Simulation summary

compound	system	functional	remark	energy of the heaped or upright form less the flat-lying form [eV]
a 4-atom Cu cluster on Si0.5Ge0.5(100)-(2×1), with one H on each dimer atom	unreacted with the surface	rev-vdW-DF2	the same calculation in r2SCAN+rVV10 missed its lab check; an atom lies within the surface; rests on an intact structure that is metastable against reacting with the surface; the flat form isn't level	0.15
a 2-atom W cluster on TiN(111), with a full layer of O in the places of the next N, and H on one O in three	unreacted with the surface	RPBE	the same calculation in r2SCAN+rVV10 missed its lab check; rests on an intact structure that is metastable against reacting with the surface; an idealized termination	0.16
4-atom Mo cluster on β-Si3N4(10-10) with 4.5 NH2 and 4.5 NH per nm²	unreacted with the surface	rev-vdW-DF2	the same calculation in r2SCAN+rVV10 missed its lab check; may include a change of the surface itself; rests on an intact structure that is metastable against reacting with the surface	-0.53
a 2-atom Ru cluster on bare MgO(100)	unreacted with the surface	HSE06+D3(BJ)//r2SCAN+rVV10	the same calculation in r2SCAN+rVV10 missed its lab check	1.16